Calculated properties

We ran r2SCAN meta-GGA on an In atom (neighbours O at 2.01, 2.13, 2.25, 2.49 and 2.58 Å; nearest metal Ga at 3.13 Å; 2.06 Å from the defect) with the most spin in its sphere at an O vacancy (charge +1; the missing O was bonded to 3 In and 1 Zn; nearest metals In at 2.1 Å, In at 2.3 Å, In at 2.4 Å, Zn at 2.4 Å and Zn at 3.0 Å) in amorphous InGaZnO4 (remark: a learned potential made the glass; it may ionize in a larger cell; this form is never the stable one in HSE06) and found that its s-channel spin population in the atom's projector augmented-wave sphere is 0.102 electrons, its p-orbital spin population in the atom's PAW sphere is 0.056 electrons and its d spin density integrated over the atom's PAW sphere is 0.000 electrons.
When gas-phase decomposition of the Se(SiH₃)₂⁻ anion to SiH₃⁻ and neutral Se(SiH₃) is calculated with ωB97M-V//ωB97X-D3(BJ) (remark: not checked against measurements; the ion is at best metastable), the fragmentation energy at 0 K is 1.78 eV.